Simulation summary

Compound; Symmetry; System; Method; Remark; Electron effective mass [electron masses]; experiment
GeP; -; sheet; r2SCAN meta-GGA; -; 0.26; -
ilmenite-type ZnSiO3; R-3; -; GGA-PBEsol; -; 0.33; -
anatase-type SnO2; I4_1/amd; -; GGA-PBE; -; 0.22; SnO2 (P42/mnm): electron mass = 0.3 m_e (density-of-states)
monoclinic Sc4In3N7; C2/m; ε_[010] = -2%, uniaxial; optB88-vdW; -; 0.91; -
tetragonal Cs2Ag2TiTe4; P4_2/mcm; -; DFT-LDA; -; 0.79; -
monoclinic SbB2N3; C2/m; -; DFT-LDA; -; 0.55; -
monoclinic LiNbO3; C2/m; ε_[100] = +0.8%, uniaxial; GGA-PBE; doubtful; 2.41; -
rhombohedral Y2O3; R-3c; -2.4% equibiaxial strain in (11-20); GGA-PBE; -; 0.52; -
WMoSe4; -; sheet; GGA-PBEsol; doubtful; 0.50; -
SrCaGaTaO6; I-4; +1.2% biaxial strain in the (001) plane; r2SCAN meta-GGA; doubtful; 1.92; -
orthorhombic Na2MgSe2; Ibam; ε_[001] = -2.4%, uniaxial; LAK; -; 0.25; -
HgCd3S4; P3m1; on the lattice of HgZn3S4; DFT-LDA; -; 0.08; -